DFT results

r2SCAN meta-GGA predicts that intermetallic Re₃Pd (P6₃/mmc) has an interband contribution to ε_2 at 0.5 eV of 33, an interband contribution to ε_2 at 0.75 eV of 55, an interband contribution to ε_2 at 1 eV of 51, an interband contribution to ε_2 at 1.25 eV of 31, an interband contribution to ε_2 at 1.5 eV of 31 and an interband contribution to ε_2 at 2 eV of 36.
r2SCAN meta-GGA predicts that intermetallic CoSn₂ (I4/mcm) has an interband contribution to ε_2 at 3 eV of 30 and an interband contribution to ε_2 at 5 eV of 10.
r2SCAN meta-GGA gives Hf4Ir3Zn (I4/mmm) an interband contribution to ε_2 at 3 eV of 11 and an interband contribution to ε_2 at 5 eV of 14.
r2SCAN meta-GGA gives Ni₄La₂Ge₃Si (P4̄m2) an interband contribution to ε_2 at 3 eV of 11 and an interband contribution to ε_2 at 5 eV of 9.0.